Calculations on the reaction Ir(C2H4)2(acac)* → Ir(CH3C(O)CC(CH3)O)(C2H4)2* + H* on Ir(111) precovered with 2.5 acac per nm² (1.61 nm² cell, acac: acetylacetonate) with r2SCAN+rVV10//rev-vdW-DF2 (remark: the same calculation in rev-vdW-DF2 missed its lab check on clean surfaces' barriers; the barrier may be far too high, as the path may not begin at the reactant's lowest pose; any barrier to entering the layer is left out) yield an Ea,app (from the gas-phase reactant) of -0.39 eV.
Calculations on the surface reaction HCOOH(ads) → CHOH(ads) + O(ads) on Cp-covered Mo(321) (2.4 Cp nm⁻²) (1.67 nm² surface supercell) with rev-vdW-DF2 (remark: this method missed its lab check on clean surfaces' barriers; the layer has a lower arrangement that the search missed; the clean surface's cell may differ in width) yield an ETS(covered) − ETS(clean), both relative to the gas phase of -0.06 eV.
With ωB97M-V/SMD//B3LYP-D4, we obtain for peracetic acid oxidation of the Si–C bond of the low-k organosilicate model cluster Si(OH)2F–CH3 in water (reactants plus 3 explicit H2O, etchant conc. 1 M, multistep oxidative route) (remark: this method missed its lab check; the change with temperature is unreliable; B3LYP-D4 and ωB97M-V disagree, so the saddle may be misplaced; probably too high, as this functional overestimates saddles with a long O-O bond) a Gibbs energy of activation at 80 °C taken as the largest increase from the reactants or any preceding minimum of 163.8 kJ mol⁻¹ and a log10 of the Eyring rate constant per bond (s⁻¹) at 80 °C and 1 M etchant of -11.4.
Calculations on the gas-phase dissociation SeMe(NiPr2)⁺ → SeMe⁺ + NiPr2 with ωB97M-V//ωB97X-D3(BJ) (remark: not checked against measurements; the ion is at best metastable) yield a dissociation energy at 0 K of 3.76 eV.
Calculations on hydrogen interstitial (H_i) in amorphous In-Mg oxide with In:Mg = 5:1 (average over sites, Fermi energy at the conduction band bottom, with respect to ½H2) with HSE06 hybrid DFT (remark: a learned potential made the glass; not checked against measurements) yield a formation energy at charge +1 of -1.08 eV and a formation energy of the defect with charge -1 (non-hydride configurations excluded at charge -1) of 1.54 eV.
With r2SCAN+rVV10, we obtain for a polar o-phase (Pca21) Hf0.5Zr0.5O2 (100) film with 6 layers of metal ions and vacuum on both sides (c-axis polar, Hf and Zr planes alternating, (1×2) cell, no adsorbates, 1 Be substituted for Hf and 1 O vacancy in each 51 Å² cell, dopants in the first cation layer at the face of lower vacuum level before doping) (remark: not checked against measurements; the k-mesh can miss a band edge) an IE on the side of the slab with the higher vacuum level before doping of 7.58 eV, an IE at the face with the lower vacuum level in the undoped film of 7.38 eV, an electron affinity at the face with the higher pre-doping vacuum level of 3.51 eV, an electron affinity at the face with the lower pre-doping vacuum level of 3.30 eV and a calculated band-gap energy (counting any surface states) of 4.08 eV.
Calculations on interstitial O (charge +1; spin moment 1 μB; 0.6 Å into the amorphous HfO2 from the interface; nearest its centre are O at 0.0 Å, O at 1.3 Å and Hf at 2.4 Å) in a stack of a-HfO2/a-SiO2 stack with PBEsol on HSE06 geometries (remark: atoms' shifts narrowly missed their lab check; one small model of the interface; a lower structure may be missing) yield a defect-induced initial-state O 1s core-level shift for one atom 1.3 Å from the defect center of 4.80 eV, a defect-induced initial-state Hf 4f core-level shift for one atom 2.4 Å from the defect center of 0.46 eV, a defect-induced initial-state O 1s core-level shift for one atom 2.5 Å from the defect center of 0.66 eV, a defect-induced initial-state Si 2p core-level shift for one atom 2.6 Å from the defect center of 1.54 eV, a defect-induced initial-state O 1s core-level shift for one atom 2.7 Å from the defect center of 0.22 eV and a defect-induced O 1s core-level binding energy shift (initial-state approximation, single atom at 2.8 Å from the defect centre, lower-valued of 2 groups there) of 0.23 eV.
With HSE06 hybrid DFT, we obtain for a pair made of a N-on-O substitution and a Ti-on-Zr substitution in monoclinic zirconia (charge-state-specific ground-state geometry) (remark: the supercell may bias an open shell's anisotropy; its two charges lie on unlike sites or axes; a charge isn't stable at this strain; not checked against measurements) a Fermi level above EV at which the stable charge state changes between +2 and -1, for a hydrostatic volume change of +1.5% of 2.039 eV and a defect level E(+2/-1) − Ev, (001) biaxial strain of +2% of 2.010 eV.
With r2SCAN+rVV10, we obtain for the reaction PH3(g) → PH2* + H* (dissociative adsorption; PH2 goes to the Ga atom and H to the N atom) at two bonded surface atoms (bare Ga and bare N) on clean GaN (10-10) (surface cell area 1.32 nm²) a TS distance between the P and Ga atoms that become bonded of 2.40 angstrom, a TS distance between the H and N atoms that become bonded of 1.65 angstrom, a TS bond length of the P–H bond that is cleaved of 1.54 angstrom and a lower bound on the magnitude of the imaginary frequency at the transition state of 1063 cm⁻¹.
With GGA-PBEsol, we obtain for copper atoms randomly occupying titanium lattice sites in titanium nitride [Fm-3m] (c = 12.0/100 per lattice site, or 24% relative to Ti sites only) a d_min(Cu–Cu) of 2.51 angstrom, a smallest separation between any copper atom and its nearest titanium neighbour of 2.53 angstrom, a smallest separation between any copper atom and its nearest nitrogen neighbour of 1.86 angstrom, a d_min(Ti–Ti) of 2.88 angstrom, a smallest separation between any titanium atom and its nearest nitrogen neighbour of 1.85 angstrom and a d_min(N–N) of 2.67 angstrom.
With PBEsol ΔSCF on r2SCAN+rVV10 geometries, we obtain for a surface O atom (bonded to Si, and to Zr of the adsorbate; 0.1 Å above the adsorbate-free surface's top heavy atom) beside reacted ZrCp(NMe2)3 (turned into C11H24N3Zr (with H from the slab, on O)) on Si0.5Ge0.5(100), with OH on each dimer's Si and H on its Ge, on alternate sides of the row (coverage 0.82 per nm²) (remark: its lab check passed, but had no case like this; one random arrangement of the alloy; other products may be lower) an O 1s binding energy (referenced to the vacuum level of the adsorbate-free surface, calibrated to one measured line) of 534.53 eV.
With rev-vdW-DF2, we obtain for the band of the O-H stretch of OH bonded to Si (one mode per cell) at the reacting site before the step O-SiMe3* + MgCp2 → O-Mg(C5H5)* + Si(C5H5)Me3 (earlier: SiMe3(NMe2) binds at O-H and loses NMe2 as HNMe2) on α-cristobalite SiO2(101) slab bearing 4.9 single silanols (≡Si-OH) per square nanometer of surface (1.6 nm² supercell) (remark: such values missed their lab check in r2SCAN+rVV10) a wave number (harmonic) of 3653 cm⁻¹.
Calculations on a Zn atom (bonded to 4 O; 3.51 Å from the defect) at interstitial H (charge -1; as a hydroxyl; nearest metals Zn at 2.3 Å, Zn at 2.6 Å, In at 2.7 Å, In at 2.7 Å and In at 3.0 Å) in amorphous In-Zn oxide (In:Zn = 5:1) with r2SCAN meta-GGA (remark: such values missed their lab check; a learned potential made the glass; it may ionize in a larger cell; metals trap two of the electrons, and in HSE06 such forms are almost never as stable as charge +1; includes a lasting rearrangement of the glass) yield a ⁶⁷Zn NQCC (C_Q) of -22.9 MHz and an electric field gradient asymmetry parameter of 0.55.
Calculations on rhodium interstitial in amorphous GeS2 (charge q = -1, EF − E_VBM = Eg/2, mean of the per-cell minimum-energy sites) with DD-PBE0 on r2SCAN geometries (remark: not checked against measurements; a learned potential made the glass; the guest binds to a flaw of the glass in some cells) yield an E_sol (ref. free Rh atom) of -4.99 eV.
With optB88-vdW//rev-vdW-DF2, we obtain for Ti(CH3)Cl3 adsorbed on Al-terminated γ-TiAl(110) precovered with 8.8 Cl per nm² (1.37 nm² cell) (remark: the same calculation in rev-vdW-DF2 missed its lab check on clean surfaces; the surface itself rearranges; the layer rearranges into a lower form than its reference; an adsorbed state may be short-lived; the search may have missed a lower arrangement of the layer; may include a further rebuilding of the surface; the layer is metastable) an adsorbate binding energy (negative = attractive) of -0.60 eV.
Calculations on V_O near the amorphous-Al2O3/ZnO(11-20) interface (distance to interface 1 = 2.1 Å, in a-Al2O3, Al coordination number 3) with TASK (remark: one site in one model; one charge is only metastable; a charge may be bound only by the small cell; the same calculation in HSE06 missed its lab check) yield an E(+1/0) − EV, with EV of ZnO of 2.54 eV.
Calculations on Zr on Al's site next to interstitial H in α-Al2O3 [R-3c] (charge +1, spin 1/2, about C1 symmetry, nucleus: Al with 6 O at 1.83 to 2.04 Å, 3.36 Å from the atom with the most spin) with DD-PBE0 on HSE06 geometries (remark: this charge is never the stable one) yield an aluminum-27 nuclear quadrupole coupling eQV_zz/h of 3.50 MHz and a net spin within the atom's Voronoi cell of 0.005 electrons.
With HSE06 hybrid DFT, we obtain for interstitial H near the interface of SiO2 on Si0.75Ge0.25(110) strained to Si (in Si0.75Ge0.25, 0.3 Å from interface 1, bonds to 2 Si in charge state +1, to 1 Si in charge state -1) (remark: one site in one model; shallow levels aren't counted) a most stable defect charge state with the Fermi energy at the valence-band maximum of Si0.75Ge0.25 of 1 e and a stable charge state at the CBM of Si0.75Ge0.25 of -1 e.
Calculations on a pair made of a La-on-Zr substitution and interstitial H in zircon (ZrSiO4) (charge-state-specific ground-state geometry) with DD-r2SCAN (remark: the pair may not be bound; not checked against measurements) yield a (0/−2) level relative to the valence band maximum of 5.73 eV, a pressure coefficient of the (0/-2) charge transition level with respect to the valence band edge of 4 meV/GPa and a linear pressure coefficient of E_CBM − ε(0/-2) of 23 meV/GPa.
With r2SCAN+rVV10, we obtain for the etch step CH3F(g) → CH3 (on 1 Ta) + F (on 1 Ta) (CH3F breaking its C-F bond) on bare cubic TaN(100), distorted (1.54 nm² cell) (remark: its electronic state is in doubt; the ideal slab's distortion is peculiar to this cell) a ZPE(TS) − ZPE(adsorbed state) of -0.11 eV, a zero-point correction to the apparent activation barrier, measured from the separated reactants of -0.05 eV, a zero-point vibrational energy correction to the adsorption energy before reaction of 0.05 eV and a ΔZPE of reaction (separated reactants → product) of -0.04 eV.
Calculations on gaseous Os(OH)2 (name: dihydroxoosmium) with binary-encounter-Bethe (BEB) theory on G0W0 levels//ωB97X-D3(BJ) (remark: not checked against measurements; a ground state's spin is unsure) yield a total electron-impact ionization cross section Q_ion(10 eV) of 0.423 Å², a total electron-impact ionization cross section Q_ion(12 eV) of 1.21 Å², a total electron-impact ionization cross section Q_ion(15 eV) of 2.60 Å², a total electron-impact ionization cross section Q_ion(20 eV) of 4.86 Å², a total electron-impact ionization cross section Q_ion(30 eV) of 7.83 Å² and a total electron-impact ionization cross section Q_ion(50 eV) of 10.2 Å².
With rev-vdW-DF2 with HSE06 band edges, we obtain for a Ca-on-Mg substitution in Mg3CdTe4 [P-43m] (chemically ordered alloy, elemental reservoirs (Δμi = 0 for all species)) (remark: not checked against measurements) a defect formation enthalpy with the Fermi energy at midgap of -0.74 eV and a most stable charge state with the Fermi level at midgap of 0.00 e.
Calculations on a Zn atom (bonded to 4 O; 2.83 Å from the defect) at an O vacancy (charge +2; the missing O was bonded to 2 Ga and 1 Zn; nearest metals Ga at 1.4 Å, Zn at 2.2 Å, Ga at 2.5 Å, Zn at 2.7 Å and Zn at 2.8 Å) in a-In–Ga–Zn–O with cation ratio In:Ga:Zn = 2:1:3 with r2SCAN meta-GGA (remark: such values missed their lab check; a learned potential made the glass; includes a lasting rearrangement of the glass) yield a ⁶⁷Zn NQCC (C_Q) of -19.8 MHz and an electric field gradient asymmetry parameter of 0.82.
Calculations on an O atom (bonded to 1 In and 2 Ga; 2.91 Å from the defect) at an O vacancy (charge +2; the missing O was bonded to 1 In and 2 Ga; nearest metals Ga at 2.1 Å, Ga at 2.4 Å, In at 2.5 Å, Ga at 3.6 Å and Ga at 3.6 Å) in a-InGaO (In:Ga = 1:5) with LAK on r2SCAN geometries (remark: such values missed their lab check; a learned potential made the glass; includes a lasting rearrangement of the glass) yield a ¹⁷O C_Q of 3.93 MHz.
With r2SCAN meta-GGA, we obtain for a pair made of a Sc-on-Hf substitution and an Y-on-Zr substitution in HZO [Pc] (ferroelectric orthorhombic phase with alternating (001) planes of Hf and Zr, q = 0) (remark: such values missed their lab check) an initial-state O 1s BE shift vs. pristine bulk (one atom, 2.9 Å from defect center) of -0.29 eV, an initial-state O 1s BE shift vs. pristine bulk (one atom, 3.0 Å from defect center) of 0.03 eV, an initial-state O 1s BE shift vs. pristine bulk (one atom, 3.4 Å from defect center) of -0.12 eV, an initial-state O 1s BE shift vs. pristine bulk (one atom, 3.7 Å from defect center) of 0.07 eV, an initial-state O 1s BE shift vs. pristine bulk (one atom, 3.8 Å from defect center) of -0.21 eV and an initial-state O 1s BE shift vs. pristine bulk (one atom, 3.9 Å from defect center) of -0.15 eV.
With r2SCAN meta-GGA, we obtain for a pair made of a Si-on-La substitution and an Y-on-La substitution in hexagonal lanthanum oxide (charge +1, C1 but nearly Cs symmetry, local vibrational mode: the 4th highest of 4) (remark: its lab check passed, but had no case like this) a wave number within the harmonic approximation of 779 cm⁻¹ and a harmonic wavenumber for ²⁸Si → ³⁰Si isotopic substitution at the Si atom of the defect of 773 cm⁻¹.
With r2SCAN ΔSCF on r2SCAN+rVV10 geometries, we obtain for a C atom (bonded to H, O and 2 C) of intact adsorbed iPrOH on amorphous HfO2 with 6.7 F per nm² (coverage 0.84 per nm²) (remark: its lab check passed, but had no case like this; one small patch, and a learned potential made the glass; the surface is metastable, as it has a lower form; a bond of the surface opens) a C 1s binding energy (referenced to the vacuum level of the adsorbate-free surface, calibrated to one measured line) of 292.55 eV.
With rev-vdW-DF2, we obtain for the reaction SiHC(CH3)(NCH3)2* → Me-amd* + SiH* on Co(0001) (Me-amd: N,N'-dimethylacetamidinate) (remark: this method missed its lab check; the saddle has no imaginary mode on a rigid slab) an energy barrier for the surface reaction from the adsorbed initial state of 0.05 eV.
With PBEsol on rescaled r2SCAN geometries, we obtain for one iodine atom captured by a single vacancy in palladium [Fm-3m] (I coordinated by 12 Pd) (remark: not checked against measurements; run without spin, though r2SCAN would give the crystal moments; the small cell strains the interstitial, raising its energy) an interstitial I–vacancy binding energy without zero-point correction (positive = attractive) of 5.74 eV and an energy released when the vacancy captures an interstitial I atom (positive if exothermic, with r²SCAN zero-point correction) of 5.76 eV.
Calculations on hydrogen interstitial (H_i) in amorphous Ga-Zn oxide with Ga:Zn = 2:1 with r2SCAN meta-GGA (remark: a learned potential made the glass; the activation energy is too high, to judge by measurements) yield a σ(Em) for long-range migration from the deepest site, over samples, q = +1 of 0.15 eV.
Calculations on a Si• dangling bond, back-bonded to C, C and O, near the SiO2/3C-SiC(001) interface (0.8 Å into the 3C-SiC from interface 2) with r2SCAN meta-GGA (remark: one site in one model; shallow levels aren't counted) yield a stable charge with the Fermi level at the VBM of 3C-SiC of 1 e and a stable charge with the Fermi level at the CBM of 3C-SiC of 0.00 e.
Calculations on Hf0.5Zr0.5O2 in the monoclinic P21/c structure, Sr content 3.12% of cation sites, oxygen-vacancy content 1.56% compensating and 1.56% uncompensated, per oxygen site (fully relaxed, single Zr16Hf15SrO62 SQS) with DFT-LDA (remark: not checked against measurements) yield a total energy relative to the ferroelectric orthorhombic phase (Pca21) of -25.1 meV per formula unit.